Calculated properties

When a surface Ni atom (bonded to 4 Si, and to C of the adsorbate; 0.1 Å above the adsorbate-free surface's top heavy atom) beside reacted hexafluorobutadiene (split into C4F5 (on Ni and Si) and F (on Si)) on bare NiSi(010), in the setting Pnma, whose b is the shortest axis (coverage 0.89 per nm²) is calculated with r2SCAN ΔSCF on r2SCAN+rVV10 geometries (remark: its lab check passed, but had no case like this; the thin slab distorts; the surface is metastable, as it has a lower form; other products may be lower), the Ni 2p3/2 core-level shift with respect to the substrate line is -0.47 eV, the initial-state Ni 2p3/2 chemical shift referenced to the substrate signal is -0.41 eV and the ΔBE_final(Ni 2p3/2) vs. substrate peak is -0.06 eV.